First-principles data

## bare Ru(0001) versus α-cristobalite SiO2(101) with 4.9 single silanols per nm², initial uptake of RuO4 with no inhibitor, at 10 Pa precursor
transition-state theory on rev-vdW-DF2//r2SCAN+rVV10 (no better than guessing on published processes) results
remark: this method missed its lab check on sticking probabilities; first steps on ideal surfaces, not a film's selectivity; the limits are for a further step that takes 1 s or no time; this approach missed its lab check on selectivity; uptake on Ru(0001) may be too high
lower limit of log10 of the uptake rate on Ru(0001) over that on hydroxylated cristobalite (150 °C): 14.1
lower limit of log10 of the uptake rate on Ru(0001) over that on hydroxylated cristobalite (250 °C): 12.1
lower limit of log10 of the uptake rate on Ru(0001) over that on hydroxylated cristobalite (350 °C): 10.6
upper limit of log10 of the uptake rate on Ru(0001) over that on hydroxylated cristobalite (150 °C): 24.9
upper limit of log10 of the uptake rate on Ru(0001) over that on hydroxylated cristobalite (250 °C): 23.3
upper limit of log10 of the uptake rate on Ru(0001) over that on hydroxylated cristobalite (350 °C): 22.2